Calculated properties

harmonic transition-state theory on r2SCAN+rVV10//rev-vdW-DF2 predicts that CH2CCHC(CH2)OH(a) → CH2CCHC(CH2)O(a) + H(a) on the Mo(111) facet (remark: the same calculation in rev-vdW-DF2 missed its lab check on barriers) has a base-10 logarithm of the forward reaction rate constant in s⁻¹ at 200 °C of 12.9, a base-10 logarithm of the forward reaction rate constant in s⁻¹ at 300 °C of 13.0, a base-10 logarithm of the forward reaction rate constant in s⁻¹ at 400 °C of 13.0, a log10 of the reverse rate coefficient in s⁻¹ per surface site at 300 °C, for unit coverages of the reacting species of -0.3 and a log10 of the probability of reaction per surface impingement from the gas at 300 °C of 0.0. harmonic transition-state theory on optB88-vdW//rev-vdW-DF2 gives the reaction Ru(Me-amd)* + O* → Ru* + CH3NC(CH3)(O)NCH3* on Ru(10-11) (Me-amd: N,N'-dimethylacetamidinate) (remark: the same calculation in rev-vdW-DF2 missed its lab check on barriers) a log10 of the forward rate constant in s⁻¹ at 200 °C, per site at unit coverages of -10.5, a log10 of the forward rate constant in s⁻¹ at 300 °C, per site at unit coverages of -6.3, a log10 of the forward rate constant in s⁻¹ at 400 °C, per site at unit coverages of -3.4 and a log10 of the reverse rate coefficient in s⁻¹ per surface site at 300 °C, for unit coverages of the reacting species of 1.8. harmonic transition-state theory on r2SCAN+rVV10//rev-vdW-DF2 gives the reaction (Cp)* → cyclo[CCHCHCHCH]* + H* on Si-terminated TiSi(210) (axes b < c < a) (remark: the same calculation in rev-vdW-DF2 missed its lab check on barriers) a base-10 logarithm of the forward reaction rate constant in s⁻¹ at 200 °C of -1.5, a base-10 logarithm of the forward reaction rate constant in s⁻¹ at 300 °C of 1.0, a base-10 logarithm of the forward reaction rate constant in s⁻¹ at 400 °C of 2.7 and a log10 of the reverse rate coefficient in s⁻¹ per surface site at 300 °C, for unit coverages of the reacting species of 0.0. harmonic transition-state theory on rev-vdW-DF2 predicts that the dissociation of adsorbed CH2CH into adsorbed CH2 and CH on Si-terminated hexagonal MoSi2(10-11) (remark: this method missed its lab check on barriers) has a base-10 logarithm of the forward reaction rate constant in s⁻¹ at 200 °C of 3.0, a base-10 logarithm of the forward reaction rate constant in s⁻¹ at 300 °C of 4.8, a base-10 logarithm of the forward reaction rate constant in s⁻¹ at 400 °C of 6.0 and a log10 of the reverse rate coefficient in s⁻¹ per surface site at 300 °C, for unit coverages of the reacting species of 3.2. harmonic transition-state theory on r2SCAN+rVV10//rev-vdW-DF2 predicts that the surface reaction SiClCH3(a) → CH3(a) + SiCl(a) over Si-terminated PtSi(011) (axes b < a < c) (remark: the same calculation in rev-vdW-DF2 missed its lab check on barriers) has a base-10 logarithm of the forward reaction rate constant in s⁻¹ at 200 °C of 2.4, a base-10 logarithm of the forward reaction rate constant in s⁻¹ at 300 °C of 4.2, a base-10 logarithm of the forward reaction rate constant in s⁻¹ at 400 °C of 5.4 and a log10 of the reverse rate coefficient in s⁻¹ per surface site at 300 °C, for unit coverages of the reacting species of -1.4. harmonic transition-state theory on r2SCAN+rVV10//rev-vdW-DF2 predicts that the HCOOH* + Cl* → HCOO* + HCl* step on the (111) surface of Ni (remark: the same calculation in rev-vdW-DF2 missed its lab check on barriers; only an estimate, as no saddle converged) has a log10 of the forward rate constant in s⁻¹ at 200 °C, per site at unit coverages of 3.0, a log10 of the forward rate constant in s⁻¹ at 300 °C, per site at unit coverages of 4.7, a log10 of the forward rate constant in s⁻¹ at 400 °C, per site at unit coverages of 5.9 and a log10 of the reverse rate coefficient in s⁻¹ per surface site at 300 °C, for unit coverages of the reacting species of 10.9. harmonic transition-state theory on RPBE//rev-vdW-DF2 predicts that the reaction COOH* → CO* + OH* on Si-terminated C54-TiSi2(111) has a base-10 logarithm of the forward reaction rate constant in s⁻¹ at 200 °C of 7.8, a base-10 logarithm of the forward reaction rate constant in s⁻¹ at 300 °C of 8.9, a base-10 logarithm of the forward reaction rate constant in s⁻¹ at 400 °C of 9.7 and a log10 of the reverse rate coefficient in s⁻¹ per surface site at 300 °C, for unit coverages of the reacting species of -2.9. harmonic transition-state theory on RPBE//rev-vdW-DF2 gives the reaction IrO(hfac)* → Ir(hfac)* + O* on Ir(211) (hfac: hexafluoroacetylacetonate) a base-10 logarithm of the forward reaction rate constant in s⁻¹ at 200 °C of 3.7, a base-10 logarithm of the forward reaction rate constant in s⁻¹ at 300 °C of 5.1, a base-10 logarithm of the forward reaction rate constant in s⁻¹ at 400 °C of 6.1 and a log10 of the reverse rate coefficient in s⁻¹ per surface site at 300 °C, for unit coverages of the reacting species of 0.0. harmonic transition-state theory on RPBE//rev-vdW-DF2 gives the decomposition of the NO adsorbate to N and O adatoms on mixed Al/Ir-terminated IrAl(110) a base-10 logarithm of the forward reaction rate constant in s⁻¹ at 200 °C of 2.4, a base-10 logarithm of the forward reaction rate constant in s⁻¹ at 300 °C of 4.1, a base-10 logarithm of the forward reaction rate constant in s⁻¹ at 400 °C of 5.2 and a log10 of the reverse rate coefficient in s⁻¹ per surface site at 300 °C, for unit coverages of the reacting species of -4.3. harmonic transition-state theory on RPBE//rev-vdW-DF2 predicts that RhCl3(a) → RhCl2(a) + Cl(a) on the Rh(111) facet (remark: it probably has a faster way to split; the saddle is mainly another motion than the bond's breaking) has a base-10 logarithm of the forward reaction rate constant in s⁻¹ at 200 °C of 7.0, a base-10 logarithm of the forward reaction rate constant in s⁻¹ at 300 °C of 7.8, a base-10 logarithm of the forward reaction rate constant in s⁻¹ at 400 °C of 8.4, a log10 of the reverse rate coefficient in s⁻¹ per surface site at 300 °C, for unit coverages of the reacting species of 6.2 and a log10 of the probability of reaction per surface impingement from the gas at 300 °C of 0.0. harmonic transition-state theory on rev-vdW-DF2 gives the reaction CC(O)CHCO* → OCCHCO* + C* on Co(0001) (remark: this method missed its lab check on barriers) a base-10 logarithm of the forward reaction rate constant in s⁻¹ at 200 °C of 6.8, a base-10 logarithm of the forward reaction rate constant in s⁻¹ at 300 °C of 7.9, a base-10 logarithm of the forward reaction rate constant in s⁻¹ at 400 °C of 8.6 and a log10 of the reverse rate coefficient in s⁻¹ per surface site at 300 °C, for unit coverages of the reacting species of 6.5. harmonic transition-state theory on RPBE//rev-vdW-DF2 predicts that SiBr4_ads → SiBr3_ads + Br_ads on silicon-terminated NbSi2(10-12) (remark: the reactant is unbound in this method, so this means little) has a base-10 logarithm of the forward reaction rate constant in s⁻¹ at 200 °C of 6.9, a base-10 logarithm of the forward reaction rate constant in s⁻¹ at 300 °C of 7.9 and a base-10 logarithm of the forward reaction rate constant in s⁻¹ at 400 °C of 8.6. harmonic transition-state theory on rev-vdW-DF2 gives the decomposition of surface-bound Ta(C2H4)F4 to surface-bound TaF4 and C2H4 on aluminum-terminated Al3Ta(110) (remark: this method missed its lab check on barriers) a base-10 logarithm of the forward reaction rate constant in s⁻¹ at 200 °C of 4.2, a base-10 logarithm of the forward reaction rate constant in s⁻¹ at 300 °C of 6.0, a base-10 logarithm of the forward reaction rate constant in s⁻¹ at 400 °C of 7.2 and a log10 of the reverse rate coefficient in s⁻¹ per surface site at 300 °C, for unit coverages of the reacting species of 8.3. harmonic transition-state theory on RPBE//rev-vdW-DF2 gives the elementary step *Ti(NH)Cl4 → *Ti(HCl)NCl3 on the N/Ti-terminated (100) surface of TiN (remark: no saddle was found on the path) a base-10 logarithm of the forward reaction rate constant in s⁻¹ at 200 °C of 0.4, a base-10 logarithm of the forward reaction rate constant in s⁻¹ at 300 °C of 2.8 and a base-10 logarithm of the forward reaction rate constant in s⁻¹ at 400 °C of 4.6. harmonic transition-state theory on optB88-vdW//rev-vdW-DF2 predicts that TaF5_ads → TaF4_ads + F_ads on silicon-terminated TaSi2(10-12) (remark: the same calculation in rev-vdW-DF2 missed its lab check on barriers; the barrier may be too low, as DFT didn't follow the whole path) has a base-10 logarithm of the forward reaction rate constant in s⁻¹ at 200 °C of 7.1, a base-10 logarithm of the forward reaction rate constant in s⁻¹ at 300 °C of 7.9, a base-10 logarithm of the forward reaction rate constant in s⁻¹ at 400 °C of 8.5, a log10 of the reverse rate coefficient in s⁻¹ per surface site at 300 °C, for unit coverages of the reacting species of 5.7 and a log10 of the probability of reaction per surface impingement from the gas at 300 °C of -1.2. harmonic transition-state theory on rev-vdW-DF2 gives the reaction AlH(CH3)2* + TiBr4* → AlH(CH3)2Br* + TiBr3* on Al-terminated γ-TiAl(110) (remark: this method missed its lab check on barriers; the barrier may be too low, as DFT didn't follow the whole path) a log10 of the forward rate constant in s⁻¹ at 200 °C, per site at unit coverages of -2.1, a log10 of the forward rate constant in s⁻¹ at 300 °C, per site at unit coverages of 0.5 and a log10 of the forward rate constant in s⁻¹ at 400 °C, per site at unit coverages of 2.3. harmonic transition-state theory on rev-vdW-DF2 gives the surface reaction CH3N(CH)CH2_ads → CH3NCH2_ads + CH_ads at the Al/Rh-terminated (110) surface of RhAl (remark: this method missed its lab check on barriers) a base-10 logarithm of the forward reaction rate constant in s⁻¹ at 200 °C of -0.4, a base-10 logarithm of the forward reaction rate constant in s⁻¹ at 300 °C of 1.8, a base-10 logarithm of the forward reaction rate constant in s⁻¹ at 400 °C of 3.5 and a log10 of the reverse rate coefficient in s⁻¹ per surface site at 300 °C, for unit coverages of the reacting species of 5.5. harmonic transition-state theory on rev-vdW-DF2 gives the CH3CC* + O* → CH2CC* + OH* step on the (111) surface of Cu (remark: this method missed its lab check on barriers) a log10 of the forward rate constant in s⁻¹ at 200 °C, per site at unit coverages of 7.7, a log10 of the forward rate constant in s⁻¹ at 300 °C, per site at unit coverages of 8.5, a log10 of the forward rate constant in s⁻¹ at 400 °C, per site at unit coverages of 9.0 and a log10 of the reverse rate coefficient in s⁻¹ per surface site at 300 °C, for unit coverages of the reacting species of 10.2. harmonic transition-state theory on RPBE//rev-vdW-DF2 predicts that scission of CH2CH* into CH2C* and H* on Si-terminated MnP-type RhSi(011) (cell axes ordered b < a < c) has a base-10 logarithm of the forward reaction rate constant in s⁻¹ at 200 °C of -1.5, a base-10 logarithm of the forward reaction rate constant in s⁻¹ at 300 °C of 1.0, a base-10 logarithm of the forward reaction rate constant in s⁻¹ at 400 °C of 2.7 and a log10 of the reverse rate coefficient in s⁻¹ per surface site at 300 °C, for unit coverages of the reacting species of 7.8. harmonic transition-state theory on rev-vdW-DF2 gives the reaction HCl* → Cl* + H* on Al/Ni-terminated NiAl(110) precovered with 8.5 O per nm² (surface cell area 0.94 nm²) (remark: this method missed its lab check on clean surfaces' barriers; the barrier may be too high, as the path starts above the reactants' lowest state; the surface itself rearranges; the layer rearranges into a higher form than its reference, and a lower one may exist) a base-10 logarithm of the forward reaction rate constant in s⁻¹ at 200 °C of 4.5, a base-10 logarithm of the forward reaction rate constant in s⁻¹ at 300 °C of 5.8, a base-10 logarithm of the forward reaction rate constant in s⁻¹ at 400 °C of 6.6 and a common logarithm of the reaction probability per surface collision from the gas phase at 300 °C, layer blocking not included of -6.3. harmonic transition-state theory on r2SCAN+rVV10//rev-vdW-DF2 gives the surface reaction CH3(ads) → CH2(ads) + H(ads) on ScSi(010) with mixed Sc/Si termination (c < a < b) (remark: the same calculation in rev-vdW-DF2 missed its lab check on barriers; the program warned about an electronic state) a base-10 logarithm of the forward reaction rate constant in s⁻¹ at 200 °C of -4.1, a base-10 logarithm of the forward reaction rate constant in s⁻¹ at 300 °C of -1.2, a base-10 logarithm of the forward reaction rate constant in s⁻¹ at 400 °C of 0.9 and a log10 of the reverse rate coefficient in s⁻¹ per surface site at 300 °C, for unit coverages of the reacting species of 3.7. harmonic transition-state theory on r2SCAN+rVV10//rev-vdW-DF2 predicts that dissociation of adsorbed cyclo[CH2CH2CH2CH2CH] into cyclo[CH2CH2CH2CHCH]* and H* on Al/Co-terminated CoAl(110) (remark: the same calculation in rev-vdW-DF2 missed its lab check on barriers; the slab's lower magnetic state isn't used) has a base-10 logarithm of the forward reaction rate constant in s⁻¹ at 200 °C of 13.0, a base-10 logarithm of the forward reaction rate constant in s⁻¹ at 300 °C of 13.1, a base-10 logarithm of the forward reaction rate constant in s⁻¹ at 400 °C of 13.1 and a log10 of the reverse rate coefficient in s⁻¹ per surface site at 300 °C, for unit coverages of the reacting species of 3.9. harmonic transition-state theory on RPBE//rev-vdW-DF2 predicts that the reaction Al(N(CH3)2)2Br* → Al(N(CH3)2)2* + Br* on Al/Sc-terminated Al3Sc(111) has a base-10 logarithm of the forward reaction rate constant in s⁻¹ at 200 °C of 12.4, a base-10 logarithm of the forward reaction rate constant in s⁻¹ at 300 °C of 12.7, a base-10 logarithm of the forward reaction rate constant in s⁻¹ at 400 °C of 12.9, a log10 of the reverse rate coefficient in s⁻¹ per surface site at 300 °C, for unit coverages of the reacting species of 7.7 and a log10 of the probability of reaction per surface impingement from the gas at 300 °C of -2.6. harmonic transition-state theory on rev-vdW-DF2 predicts that the surface reaction SiH3N(C(CH3)(NCH(CH3)2))(CH(CH3)2)(ads) → iPr-amd(ads) + SiH3(ads) on the Ni/Si termination of NiSi(111) (iPr-amd: N,N'-diisopropylacetamidinate) (remark: this method missed its lab check on barriers) has a base-10 logarithm of the forward reaction rate constant in s⁻¹ at 200 °C of 5.2, a base-10 logarithm of the forward reaction rate constant in s⁻¹ at 300 °C of 6.5, a base-10 logarithm of the forward reaction rate constant in s⁻¹ at 400 °C of 7.4, a log10 of the reverse rate coefficient in s⁻¹ per surface site at 300 °C, for unit coverages of the reacting species of -6.8 and a log10 of the probability of reaction per surface impingement from the gas at 300 °C of -1.9.